First-principles data

[r²SCAN + harmonic transition-state theory] O vacancy near the interface of amorphous SiO2 on rutile SnO2(101), 1.9 Å into the rutile SnO2 from interface 1, total charge +1, reaction: H in the O vacancy → the vacancy + H on a nearby anion (remark: one path at one site in one model; a route with other bond changes is lower; only H's modes are counted; no tunnelling; not checked against measurements): forward H/D kinetic isotope effect at 125 °C = 1.7, forward H/D kinetic isotope effect at 400 °C = 1.5, reverse H/D kinetic isotope effect at 125 °C = 4.9, reverse H/D kinetic isotope effect at 400 °C = 2.5
[r2SCAN] an O vacancy with added NH near the interface of amorphous HfO2 on amorphous In2O3, 0.0 Å into the amorphous HfO2 from interface 1 (remark: one site in one model; the passivant doesn't stay bonded at the defect; the defect moves or rebonds away from this site; its depth differs with its charge; this method missed its lab check): equilibrium O-H bond length, charge state +5 = 0.974 Å, harmonic O-H bond-stretching frequency, q = +5 = 3580 1/cm, anharmonic O-H stretch wavenumber, charge state +5 = 3379 1/cm, harmonic O-D stretch wavenumber at charge state +5 = 2606 1/cm, anharmonic O–D stretching-mode wavenumber (q = +5) = 2499 1/cm
[rev-vdW-DF2] bond-breaking step CH3CH2I* → CH3CHI* + hydrogen adatom on molybdenum (110) with a preadsorbed N(CH3)2 density of 4.5 nm⁻², slab cell with a surface area of 1.12 nm² (remark: the layer rearranges into a higher form than its reference, and a lower one may exist; a reactant or product has no intact minimum; further bonds break past the saddle): transition-state C–H bond length for the bond being broken = 1.64 Å, imaginary frequency of the transition state (magnitude, rigid slab) = 1269 1/cm, net QTAIM charge on the adsorbate in the transition state = -0.48 e, ΔE_ZPE‡ for the forward reaction = -0.15 eV
[r²SCAN on HSE06 geometries] c-silicon, Ga_Si–Mn_i complex, charge +1, spin 5/2, about C3v symmetry, nucleus: Si with 4 Si at 2.36 to 2.42 Å and 1 Mn at 2.82 Å, 2.82 Å from the atom with the most spin, mean of 3 alike: atomic spin population (Voronoi partitioning) = 0.038 electrons
[r²SCAN ΔSCF on r²SCAN+rVV10 geometries] bare W(110) slab, C atom (bonded to 3 H and C) of intact adsorbed butanal, areal coverage of 0.88 per square nanometer (remark: not checked against measurements; the hole is probably overscreened in this small cell): core-level C 1s binding-energy shift (relative to C bonded to 3 H and C in gaseous butanal, after adding the adsorbate-free surface's work function) = -0.82 eV, final-state (screening) part of the C 1s shift (relative to C bonded to 3 H and C in gaseous butanal, after adding the adsorbate-free surface's work function) = -1.65 eV
[r2SCAN] amorphous Ga-Zn oxide (Ga:Zn = 1:1), O atom (bonded to 1 Ga and 2 Zn at 1.82 to 1.96 Å), defect-free, quenched sample 4 (remark: such values missed their lab check; a learned potential made the glass): ¹⁷O NMR quadrupolar coupling parameter C_Q = 5.11 MHz, asymmetry parameter η of the electric field gradient tensor = 0.48
[LC-ωPBE] Ge dangling bond back-bonded to three Ge atoms near the GeO2/Ge(001) interface, 1.5 Å into the Ge from interface 2, total charge 0, reaction: Ge• + HF → Ge-F + H (remark: one path at one site in one model; not checked against measurements): reaction energy from isolated reactants to isolated products = 1.50 eV
[r²SCAN on HSE06 geometries] zincblende gallium arsenide in F-43m, N_As–Se_As complex, charge 0, spin 1/2, about Cs symmetry, nucleus: N with 4 Ga at 2.04 to 2.07 Å, part of the defect, 2.04 Å from the atom with the most spin (remark: this charge is never the stable one; the cell is far too small for this state): CQ(¹⁴N) = -0.15 MHz, atomic spin population (Voronoi partitioning) = 0.067 electrons
[TASK] an O vacancy with added N near the interface of amorphous Al2O3 on amorphous InGaZnO4, 2.4 Å into the amorphous InGaZnO4 from interface 1 (remark: one site in one model; a metastable level in HSE06; the defect moves or rebonds away from this site; includes a wider rearrangement of the stack; the same calculation in HSE06 missed its lab check): ε(+5/+4) − E_VBM, a-InGaZnO4 = 1.36 eV
[spin-polarized r²SCAN+rVV10 on geometries relaxed without spin] short-circuited TaN(111)/Hf0.5Zr0.5O2(001)/TaN(111) capacitor with a polar Pca2_1 film and Ta-terminated electrodes, abrupt-interface monodomain model, ordered alloy 8 cation planes thick, TaN (rock salt) epitaxially strained to the film, P vs. cubic fluorite, added F coverage of 1/2 per outermost cation at the upper interface, P toward the upper interface (remark: not checked against measurements; an electrode reconstructed; an electrode reconstructed in the reference capacitor; includes any change in the interface's reconstruction): energy change from the stoichiometric interface (relative to F2 at 0 K, uncorrected) = -4.39 eV per F added
[rev-vdW-DF2] bare GaN(10-10), ordered monolayer of the carboxylic acid C7HF5O2 (R-COOH → RCOO* + H*, R = pentafluorophenyl, H* on a surface anion) (remark: this kind of calculation missed its lab check): SAM packing density with the lowest energy per adsorbate (2.43 vs 3.04 vs 4.06) = 3.04 molecules/nm²
[HSE06] monoclinic gallium oxide, point defect Sb_Ga, charge +1, spin 1/2, on the Ga site with 6 O at a mean 2.00 Å, about Cs symmetry, nucleus: O with 2 Ga at 1.86 to 1.99 Å and 1 Sb at 2.05 Å, 2.05 Å from the atom with the most spin, mean of 2 alike (remark: this charge is never the stable one): ¹⁷O principal hyperfine coupling constant (smallest in magnitude) = -91.5 MHz, ¹⁷O HFC principal value Aii (second largest in magnitude) = -91.9 MHz, ¹⁷O HFC principal value Aii (greatest in magnitude) = -141 MHz, core contribution to the ¹⁷O Fermi contact term = 12.0 MHz
[CCSD(T)//ωB97X-D3(BJ)] gas-phase dissociative ionization e⁻ + SiMe3(OAc) → SiMe2(OAc) + CH3⁺ + 2 e⁻ (remark: not checked against measurements): thermochemical threshold at 0 K = 13.73 eV
[optB88-vdW//rev-vdW-DF2] Al(C2H5)Cp adsorbed on Al-terminated D023-ZrAl3(110) (remark: the same calculation in rev-vdW-DF2 missed its lab check; some starts fell apart, so it may be short-lived): ΔEf (vs. Al(s), CH4(g), H2(g)) = 5.85 eV
[HISS] C on O's site with added H near the interface of amorphous HfO2 on amorphous InGaZnO4, 3.1 Å into the amorphous InGaZnO4 from interface 1 (remark: one site in one model; includes a wider rearrangement of the stack; an unsure charge correction; the passivant doesn't stay bonded at the defect; its depth differs with its charge; not checked against measurements): binding energy of H relative to a free H atom (positive if bound), charge state +6 before and after binding = -0.53 eV, energy required to remove the H atom to a free atom, with the Fermi level at the VBM of amorphous InGaZnO4 = 6.55 eV, H binding energy with EF at midgap of a-InGaZnO4 (free-atom reference, positive = bound) = 4.78 eV, detachment energy of hydrogen as a free atom when the Fermi level lies at the conduction band edge of amorphous InGaZnO4 = 3.00 eV
[rev-vdW-DF2 on r²SCAN+rVV10 geometries] one silicon atom on suspended monolayer 1H-WS2 with a single top-side sulfur vacancy (remark: r2SCAN+rVV10 missed the one such barrier measured; bonds of the sheet break open; the atom probably desorbs more easily than it passes; assumes that the spin changes freely; partly strain, at r2SCAN+rVV10's lattice constant): penetration barrier from the landing site, approaching from above = 4.33 eV, ΔE‡ for passage from below, landing-site reference = 2.21 eV